First-principles data

(110)-oriented tetragonal Pb₄SSe₂Te surface in P4/mmm, 6.2 Å film by SevenNet-0 (machine-learned potential) -> specific surface energy 0.08 J/m^2
Ba3SrO3 in R3m by r²SCAN -> theoretical density 4.270 g/cm3, mean nearest-neighbour distance 2.486 Å, a-axis length 8.413 Å, cell parameter along the c axis 10.42 Å, average distance from Ba to its 3 nearest neighbors 2.565 Å, average distance from Sr to its 3 nearest neighbors 2.438 Å
(100)-oriented orthorhombic PtSeSn surface in Pca2₁, 6.3 Å film by optB88-vdW -> E_vac − E_CBM 4.51 eV
(110)-oriented orthorhombic AsGaInN surface in Pmc2₁, 13.2 Å film by DFT-LDA -> E_vac − E_CBM 4.87 eV
MoCo2 in P63/mmc, (10-10) surface, 8.0 Å film by r²SCAN (remark: doubtful) -> specific surface energy 2.12 J/m^2
trigonal Al₃CuRh in P3m1 by DFT-LDA (remark: doubtful: it includes the strain energy of another functional's geometry) -> alloy formation enthalpy from the P3̄m1 parent compounds Cu₂Al₃ and Rh₂Al₃ -101.7 meV per atom
L12 Ir₃V, Cu_Ir, 1 in 24 by r²SCAN -> a-axis length 3.804 Å, avg. dopant–NN distance (12 neighbors) 2.691 Å, relative change in mean atomic volume -0.421 %
monoclinic Cd₆SSe₃Te₂ in Cm, Fᵢ⁰, 24-atom cell by HSE -> calculated largest spacing between adjacent energy levels near the Fermi level 1.537 eV, calculated energy separation between the highest filled and lowest empty states 0.000 eV